DFT results

According to ωB97M-V//PBE0-D3(BJ), the gas-phase reaction AlH2(dmap) → AlH(CH3N(CH2)CH2CH(CH3)O) + H2 (dmap: 1-dimethylamino-2-propoxide) (remark: this method missed its lab check) has a reaction enthalpy at 298 K of 118.3 kJ/mol.
At the ωB97M-V//ωB97X-D3(BJ) level, the gas-phase reaction of Rh(CH₂CHCH₂)(CO)₂ with Si₂H₆ giving the oxidative-addition product Rh(CH₂CHCH₂)(SiH₃)₂(CO)₂ (remark: this method missed its lab check on transition metals' reaction enthalpies) shows a reaction enthalpy at 298 K of -69.5 kJ/mol, a Gibbs energy of reaction at 100 °C and 1 bar of -3.9 kJ/mol, a Gibbs energy of reaction at 200 °C and 1 bar of 13.8 kJ/mol, a Gibbs energy of reaction at 300 °C and 1 bar of 31.4 kJ/mol and a Gibbs energy of reaction at 400 °C and 1 bar of 48.9 kJ/mol.
At the PBE0-D3(BJ)//ωB97X-D3(BJ) level, the gas-phase reaction Zr(N(CH3)2)4 + SiH3NHSiH3 → Zr(N(SiH3)2)(N(CH3)2)3 + HN(CH3)2 (second reactant: a molecular model of an imide bridge; surface modeled: silicon nitride) (remark: not checked against measurements) shows a reaction enthalpy at 298 K of -34.2 kJ/mol.
At the ωB97M-V//ωB97X-D3(BJ) level, the gas-phase reaction of IrH(CO)₃ with H₂O giving the oxidative-addition product IrH₂(OH)(CO)₃ (remark: this method missed its lab check on transition metals' reaction enthalpies) shows a reaction enthalpy at 298 K of 5.9 kJ/mol, a Gibbs energy of reaction at 100 °C and 1 bar of 62.5 kJ/mol, a Gibbs energy of reaction at 200 °C and 1 bar of 77.7 kJ/mol, a Gibbs energy of reaction at 300 °C and 1 bar of 92.8 kJ/mol and a Gibbs energy of reaction at 400 °C and 1 bar of 107.7 kJ/mol.
According to rev-vdW-DF2//PBE0-D3(BJ), the gas-phase reaction Mo((CH3)3CN)2Cl2 → Mo((CH3)3CN)2Cl + Cl (remark: not checked against measurements) has a reaction enthalpy at 298 K of 426.2 kJ/mol.
At the PW6B95-D3(BJ)//ωB97X-D3(BJ) level, the gas-phase reaction WF6 + Si(NH2)(OSiH3)3 → W(NHSi(OSiH3)3)F5 + HF (second reactant: a molecular model of an amino group on oxide; surface modeled: silicon oxynitride) (remark: not checked against measurements) shows a reaction enthalpy at 298 K of 28.1 kJ/mol.
At the PBE0-D3(BJ) level, the gas-phase reaction ScCp3 + HF → ScCp2F + CpH (remark: not checked against measurements) shows a reaction enthalpy at 298 K of -95.3 kJ/mol and a reaction entropy at 298 K and 1 bar of 62 J/(mol K).
According to CCSD(T)//ωB97X-D3(BJ), the gas-phase insertion AlF3 + SiH2 → Al(SiH2F)F2 has a reaction enthalpy at 298 K of -168.1 kJ/mol.
According to r2SCAN-D4//ωB97X-D3(BJ), the gas-phase reaction Si(OCH3)3(CH2CH2CH3) + Si(O)(OSiH3)3 → Si(OCH3)3(CH2CHCH3) + Si(OH)(OSiH3)3 (second reactant: a molecular model of a non-bridging oxygen, which is an Si-O radical; surface modeled: silica) (remark: not checked against measurements) has a reaction enthalpy at 298 K of -114.9 kJ/mol.
According to ωB97M-V//ωB97X-D3(BJ), the gas-phase silylation reaction MoO₂Cl₂ + SiHCl₃ → MoO₂(SiCl₃)Cl + HCl (remark: not checked against measurements; a species has a lower, rearranged form) has a reaction enthalpy at 298 K of 112.3 kJ/mol, a Gibbs energy of reaction at 100 °C and 1 bar of 116.5 kJ/mol, a Gibbs energy of reaction at 200 °C and 1 bar of 118.8 kJ/mol, a Gibbs energy of reaction at 300 °C and 1 bar of 121.2 kJ/mol and a Gibbs energy of reaction at 400 °C and 1 bar of 123.7 kJ/mol.
According to rev-vdW-DF2//PBE0-D3(BJ), the gas-phase reaction Al(CH3CH(CH2)CH3)2(EtCp) → Al(cyclo[C(CH2)CHCHCHCH])(CH3CH(CH2)CH3)2 + CH3 (remark: not checked against measurements) has a reaction enthalpy at 298 K of 294.3 kJ/mol.
At the PBE0-D3(BJ)//ωB97X-D3(BJ) level, the gas-phase abstraction Ru(EtCp)(dmpd) + CH3 → Ru(cyclo[C(CHCH3)CHCHCHCH])(dmpd) + CH4 (dmpd: 2,4-dimethylpentadienyl) (remark: the same calculation in ωB97M-V missed its lab check on transition metals' reaction enthalpies) shows a reaction enthalpy at 298 K of -66.3 kJ/mol.